First-principles data

formula & symmetry & case & method & remark & result & experimental value \\
\hline
Mg3CdS4 & P-43m & - & hybrid DFT (HSE06) & - & computed smallest direct gap 3.77 eV; computed band gap including spin-orbit coupling 3.74 eV & - \\
orthorhombic sodium tantalum oxide (001) & Pnma & - & DFT (r2SCAN) & may be polar & γ$_{surf}$ 1.79 J/m^2 & - \\
ScHf$_2$TiN$_4$ & Cmmm & - & DFT (PBEsol) & - & theoretical density 9.70 g/cm³; energy above the convex hull of competing phases 19 meV atom⁻¹; total DOS at the Fermi energy 0.34 per eV per atom & - \\
2H-molybdenum disulphide & P6$_3$/mmc & - & r2SCAN+rVV10 & - & computed energy gap 1.04 eV & - \\
MnGeN2 & I-42d & temperature: 300 & DFT (r2SCAN) & - & fractional four-phonon contribution to the inverse lifetime of heat-carrying phonons at 300 K from Boltzmann transport theory at the r2SCAN level 5.8 %; thermal-conductivity-weighted median phonon mean free path at 300 K from r2SCAN BTE calculations 274.6 nm; increase in κ$_L$ from natural abundance to isotopically pure at 300 K in r2SCAN 4.1 % & - \\
YRhB2O6 & C2/c & - & DFT (r2SCAN) & - & degree of cancellation of the positive thermal expansivity contribution by negative-γ phonon modes at T = 300 K (r2SCAN meta-GGA) 0.00 %; direction-averaged CLTE at 300 K (full QHA with r2SCAN) 6.1 ppm/°C & - \\
Hf$_2$Fe$_3$Co & R-3m & - & DFT (r2SCAN) & - & shear modulus 87 GPa; Young's modulus E 221 GPa & - \\
InAl$_2$Sb$_3$ & Imm2 & - & a model fitted to full electron-phonon transport (PBEsol, on bands fitted to HSE06's, with spin-orbit coupling) & - & peak directionally averaged thermoelectric power factor for holes, predicted by a model fit to full matrix elements 23 μW/(cm K²) & - \\
titanium sesquioxide (Ti$_2$O$_3$) & Pbcn & - & r2SCAN+U & - & site magnetic moment (max.) 0.68 μ_B; magnetization 0.00 T; energy change from FM to the most stable non-FM ordering -12 meV per magnetic atom & - \\
YAuTe$_2$ & P-42$_1$m & temperature: 600, bands: hse06, carriers: holes, doping: 19 & strained cells' stresses (r2SCAN) & - & longitudinal (P-wave) modulus fed into AMSET 77 GPa & - \\
HfBeSi & Pmmm & - & DFT (r2SCAN) & - & minimum plasma frequency over all directions 2.60 eV; maximum plasma frequency over all directions 2.95 eV; ħω_p,a 2.81 eV; plasma energy along the b direction 2.60 eV; c-axis plasma frequency 2.95 eV; root mean square Fermi velocity 6.13 10⁵ m/s & - \\
Ba$_2$BiAlTe$_3$Se$_2$ & Pnma & - & r2SCAN with the gap of HSE06, with independent particles & - & imaginary part of the film's refractive index at 248 nm 1.72; thin-film refractive index (n) at λ = 248 nm 2.76 & - \\
MnPdO$_4$ & P2$_1$/c & - & r2SCAN+U & - & atomic volume 10.5 Å3/atom & - \\
scheelite-type zirconium germanate & - & - & DFT (r2SCAN) & - & theoretical density 6.02 g/cm³; cohesive energy 6.29 eV per atom & - \\
CoZn & P4/mmm & double counting: fixed, bands: r2scan, kelvin: 600 & r2SCAN+DMFT at 600 K with a fixed double counting, paramagnetic, with an assumed rate for phonons & - & ρ(T = 600 K) calculated within DMFT 45 μΩ-cm & - \\
ordered Ga$_{0.5}$Al$_{1.5}$O$_3$ & R3 & - & DFT (r2SCAN) & - & E$_f$ -2.99 eV per atom & - \\
YAlF$_6$ & R-3 & temperature: 300, grain: 20 & DFT (r2SCAN) & - & maximum directional lattice thermal conductivity at 300 K from the Boltzmann transport equation with r2SCAN 2.45 W/(m K); average lattice thermal conductivity κ$_L$ at 300 K without isotope scattering (Boltzmann transport equation, r2SCAN) 2.00 W/(m K); fractional four-phonon contribution to the inverse lifetime of heat-carrying phonons at 300 K from Boltzmann transport theory at the r2SCAN level 24.0 %; thermal-conductivity-weighted median phonon mean free path at 300 K from r2SCAN BTE calculations 2.5 nm; κ$_{ph}$,a (300 K, r2SCAN BTE) 1.77 W/(m K); κ$_L$ along b at 300 K (r2SCAN, phonon BTE) 1.77 W/(m K) & - \\
LaCd$_2$ZnP$_3$ & Cmcm & temperature: 300 & Boltzmann equation in the hybrid HSE06 & - & average κ$_L$ at 300 K (HSE06, BTE) 5.22 W/(m K); lowest directional lattice thermal conductivity at 300 K from the Boltzmann transport equation with HSE06 1.56 W/(m K); highest-to-lowest directional ratio of lattice thermal conductivity κ$_l$ at 300 K obtained by solving the BTE with HSE06 4.50; mean ratio of phonon linewidth to phonon frequency at 300 K from the Boltzmann equation with HSE06 force constants 2.34 %; wave-like tunneling fraction of κ$_L$ at 300 K from the Boltzmann transport equation with HSE06 2.26 % & - \\
AcIn$_3$ & P6$_3$/mmc & spin-orbit: if heavy & the Boltzmann equation for a metal (on r2SCAN's electron-phonon coupling, with PBEsol's spin-orbit correction) & - & intrinsic (phonon-limited) resistivity ρ$_e$-ph at T = 300 K (r²SCAN plus SOC correction, if any) 29.47 μΩ-cm; phonon-limited resistivity at 300 K along the most conductive direction (r2SCAN, with any spin-orbit correction) 15.74 μΩ-cm; ratio of worst-direction to best-direction resistivity in r2SCAN, after any SOC correction 3.32; electron mean free path λ at 300 K (r2SCAN, with any SOC correction) 10.2 nm; Drude transport lifetime τ$_{tr}$ at T = 300 K 12.8 fs; r2SCAN resistivity of a square wire of width 8 nm at 300 K, including any spin-orbit correction 22.0 μΩ-cm & - \\
TlGe$_2$BO$_6$ & I4$_1$/a & temperature: 300 & DFT (r2SCAN) & - & r2SCAN BTE lattice thermal conductivity along c at 300 K 1.10 W/(m K) & - \\
HPC-bismuth(III) oxide & - & - & r2SCANh & - & E$_f$ -1.18 eV per atom & Bi2O3 (monoclinic, P21/c): formation enthalpy -574 kJ/mol (298 K) \\
Ba$_3$Tb$_4$O$_9$ (01-12) & R32 & another cut of the same face & DFT (r2SCAN) & perhaps lowered by a distortion & γ$_{surf}$ 0.89 J/m^2 & - \\
Rb$_2$RuAs$_2$ & Fd-3m & - & DFT (r2SCAN) & - & site magnetic moment (max.) 0.59 μ_B; magnetization 0.13 T; magnitude of the spin polarization at the Fermi level 25 %; energy change from FM to the most stable non-FM ordering 38.8 meV per magnetic atom & - \\
beryllia (BeO) & P6$_3$mc & - & DFT (r2SCAN) & - & theoretical density 3.02 g/cm³; energy above the convex hull of competing phases -2956 meV atom⁻¹; cohesive energy 6.27 eV per atom & BeO (hexagonal, P63mc): cohesive energy 6.07 eV per atom (atomization enthalpy at 298 K, thermochemical cycle); BeO (wurtzite, P63mc): density 3.03 g/cm³ \\